{"compound": "SrCaPd2P2", "space_group": "P-3m1", "method": "DFT-r2SCAN", "number of electrons in occupied 4d states per Pd atom": 9.4, "DOS-weighted average of E − EF over occupied Pd 4d states [eV]": -3.17, "number of electrons in occupied 3p states per P atom": 4.3, "DOS-weighted average of E − EF over occupied P 3p states [eV]": -2.75}